Crystal, Symmetry, Case, Theory, Remark, Result
AgVF6, P4_2/mcm, valence-band holes, r2SCAN + spin-orbit coupling, "The undoped crystal's own electrons and holes change the coefficient by 10 μV/K or more up to 10¹⁹ per cm³ at 900 K, and the second set's often at heavier doping and lower temperature too. Those values hang on the gap, and on giving electrons and holes the same relaxation time. r2SCAN usually makes a gap too narrow. HSE06 gives these bands a gap of 2.40 eV; The holes are so heavy that they may hop rather than move in bands, which the calculation assumes", 600 K Seebeck coefficient when doped to 1e+18 carriers per cubic centimeter 813 μV/K; 600 K Seebeck coefficient when doped to 1e+19 carriers per cubic centimeter 615 μV/K; 600 K Seebeck coefficient when doped to 1e+20 carriers per cubic centimeter 417 μV/K; 600 K Seebeck coefficient when doped to 1e+21 carriers per cubic centimeter 219 μV/K
beta-TeI, -, conduction electrons, r2SCAN + spin-orbit coupling, "The undoped crystal's own electrons and holes change the coefficient by 10 μV/K or more up to 10¹⁹ per cm³ at 900 K, and the second set's often at heavier doping and lower temperature too. Those values hang on the gap, and on giving electrons and holes the same relaxation time. r2SCAN usually makes a gap too narrow. HSE06 gives these bands a gap of 1.11 eV", 600 K Seebeck coefficient when doped to 1e+18 carriers per cubic centimeter -570 μV/K; 600 K Seebeck coefficient when doped to 1e+19 carriers per cubic centimeter -377 μV/K; 600 K Seebeck coefficient when doped to 1e+20 carriers per cubic centimeter -182 μV/K; 600 K Seebeck coefficient when doped to 1e+21 carriers per cubic centimeter -42 μV/K
RhSbSe, P2_13, conduction electrons, r2SCAN + spin-orbit coupling, "The undoped crystal's own electrons and holes change the coefficient by 10 μV/K or more up to 10¹⁸ per cm³ at 600 K and up to 10¹⁹ at 900 K, and the second set's often at heavier doping and lower temperature too. Those values, of which some even have their sign reversed, hang on the gap, and on giving electrons and holes the same relaxation time. r2SCAN usually makes a gap too narrow. HSE06 gives these bands a gap of 1.13 eV", 600 K Seebeck coefficient when doped to 1e+18 carriers per cubic centimeter -716 μV/K; 600 K Seebeck coefficient when doped to 1e+19 carriers per cubic centimeter -568 μV/K; 600 K Seebeck coefficient when doped to 1e+20 carriers per cubic centimeter -370 μV/K; 600 K Seebeck coefficient when doped to 1e+21 carriers per cubic centimeter -176 μV/K
Ba3ZnON2, P4/mmm, electrons, r2SCAN + spin-orbit coupling, "The undoped crystal's own electrons and holes change the coefficient by 10 μV/K or more up to 10¹⁸ per cm³ at 600 K and up to 10¹⁹ at 900 K, and the second set's often at heavier doping and lower temperature too. Those values hang on the gap, and on giving electrons and holes the same relaxation time. r2SCAN usually makes a gap too narrow. HSE06 gives these bands a gap of 1.21 eV", 600 K Seebeck coefficient when doped to 1e+18 carriers per cubic centimeter -524 μV/K; 600 K Seebeck coefficient when doped to 1e+19 carriers per cubic centimeter -396 μV/K; 600 K Seebeck coefficient when doped to 1e+20 carriers per cubic centimeter -208 μV/K; 600 K Seebeck coefficient when doped to 1e+21 carriers per cubic centimeter -73 μV/K
Li3BO3, P2_1/c, valence-band holes, HSE06 + spin-orbit coupling, -, 600 K Seebeck coefficient when doped to 1e+18 carriers per cubic centimeter 773 μV/K; 600 K Seebeck coefficient when doped to 1e+19 carriers per cubic centimeter 574 μV/K; 600 K Seebeck coefficient when doped to 1e+20 carriers per cubic centimeter 376 μV/K; 600 K Seebeck coefficient when doped to 1e+21 carriers per cubic centimeter 182 μV/K
ZnAlON, Pmc21, holes, r2SCAN + spin-orbit coupling, -, 600 K Seebeck coefficient when doped to 1e+18 carriers per cubic centimeter 698 μV/K; 600 K Seebeck coefficient when doped to 1e+19 carriers per cubic centimeter 500 μV/K; 600 K Seebeck coefficient when doped to 1e+20 carriers per cubic centimeter 308 μV/K; 600 K Seebeck coefficient when doped to 1e+21 carriers per cubic centimeter 137 μV/K
Ga2S3, Imm2, valence-band holes, HSE06 + spin-orbit coupling, -, 600 K Seebeck coefficient when doped to 1e+18 carriers per cubic centimeter 670 μV/K; 600 K Seebeck coefficient when doped to 1e+19 carriers per cubic centimeter 472 μV/K; 600 K Seebeck coefficient when doped to 1e+20 carriers per cubic centimeter 278 μV/K; 600 K Seebeck coefficient when doped to 1e+21 carriers per cubic centimeter 107 μV/K
Sr2InGaO5, Cmc2_1, valence-band holes, r2SCAN + spin-orbit coupling, -, 600 K Seebeck coefficient when doped to 1e+18 carriers per cubic centimeter 788 μV/K; 600 K Seebeck coefficient when doped to 1e+19 carriers per cubic centimeter 589 μV/K; 600 K Seebeck coefficient when doped to 1e+20 carriers per cubic centimeter 391 μV/K; 600 K Seebeck coefficient when doped to 1e+21 carriers per cubic centimeter 194 μV/K
ZnGaSnSb3, Imm2, conduction electrons, r2SCAN + spin-orbit coupling, "The undoped crystal's own electrons and holes change the coefficient by 10 μV/K or more up to 10¹⁹ per cm³ at 300 K, up to 10¹⁹ at 600 K and up to 10²⁰ at 900 K, and the second set's often at heavier doping and lower temperature too. Those values hang on the gap, and on giving electrons and holes the same relaxation time. r2SCAN can close a real gap", 600 K Seebeck coefficient when doped to 1e+18 carriers per cubic centimeter -113 μV/K; 600 K Seebeck coefficient when doped to 1e+19 carriers per cubic centimeter -154 μV/K; 600 K Seebeck coefficient when doped to 1e+20 carriers per cubic centimeter -139 μV/K
Ca4SbPO, I4mm, holes, r2SCAN + spin-orbit coupling, -, 600 K Seebeck coefficient when doped to 1e+18 carriers per cubic centimeter 552 μV/K; 600 K Seebeck coefficient when doped to 1e+19 carriers per cubic centimeter 358 μV/K; 600 K Seebeck coefficient when doped to 1e+20 carriers per cubic centimeter 188 μV/K; 600 K Seebeck coefficient when doped to 1e+21 carriers per cubic centimeter 79 μV/K
BaBi2O4, C2/m, valence-band holes, HSE06 + spin-orbit coupling, -, 600 K Seebeck coefficient when doped to 1e+18 carriers per cubic centimeter 757 μV/K; 600 K Seebeck coefficient when doped to 1e+19 carriers per cubic centimeter 558 μV/K; 600 K Seebeck coefficient when doped to 1e+20 carriers per cubic centimeter 360 μV/K; 600 K Seebeck coefficient when doped to 1e+21 carriers per cubic centimeter 162 μV/K
BiNbO4, C2/c, conduction electrons, r2SCAN + spin-orbit coupling, -, 600 K Seebeck coefficient when doped to 1e+18 carriers per cubic centimeter -742 μV/K; 600 K Seebeck coefficient when doped to 1e+19 carriers per cubic centimeter -544 μV/K; 600 K Seebeck coefficient when doped to 1e+20 carriers per cubic centimeter -348 μV/K; 600 K Seebeck coefficient when doped to 1e+21 carriers per cubic centimeter -165 μV/K
CaBiSbO6, P-31c, valence-band holes, r2SCAN + spin-orbit coupling, -, 600 K Seebeck coefficient when doped to 1e+18 carriers per cubic centimeter 831 μV/K; 600 K Seebeck coefficient when doped to 1e+19 carriers per cubic centimeter 633 μV/K; 600 K Seebeck coefficient when doped to 1e+20 carriers per cubic centimeter 435 μV/K; 600 K Seebeck coefficient when doped to 1e+21 carriers per cubic centimeter 241 μV/K
Ba3WO6, Fm-3m, holes, HSE06 + spin-orbit coupling, -, 600 K Seebeck coefficient when doped to 1e+18 carriers per cubic centimeter 881 μV/K; 600 K Seebeck coefficient when doped to 1e+19 carriers per cubic centimeter 682 μV/K; 600 K Seebeck coefficient when doped to 1e+20 carriers per cubic centimeter 484 μV/K; 600 K Seebeck coefficient when doped to 1e+21 carriers per cubic centimeter 285 μV/K
ordered MgSe0.5S0.5, P-4m2, conduction electrons, r2SCAN + spin-orbit coupling, -, 600 K Seebeck coefficient when doped to 1e+18 carriers per cubic centimeter -422 μV/K; 600 K Seebeck coefficient when doped to 1e+19 carriers per cubic centimeter -231 μV/K; 600 K Seebeck coefficient when doped to 1e+20 carriers per cubic centimeter -92 μV/K
TmP, Fm-3m, conduction electrons, r2SCAN + spin-orbit coupling, "The undoped crystal's own electrons and holes change the coefficient by 10 μV/K or more up to 10²⁰ per cm³ at 300 K, up to 10²¹ at 600 K and up to 10²¹ at 900 K, and the second set's often at heavier doping and lower temperature too. Those values hang on the overlap, and on giving electrons and holes the same relaxation time. r2SCAN can close a real gap. In the DFT code and without spin-orbit coupling, HSE06 gives these bands no gap", 600 K Seebeck coefficient when doped to 1e+18 carriers per cubic centimeter -9 μV/K; 600 K Seebeck coefficient when doped to 1e+19 carriers per cubic centimeter -10 μV/K; 600 K Seebeck coefficient when doped to 1e+20 carriers per cubic centimeter -12 μV/K; 600 K Seebeck coefficient when doped to 1e+21 carriers per cubic centimeter -25 μV/K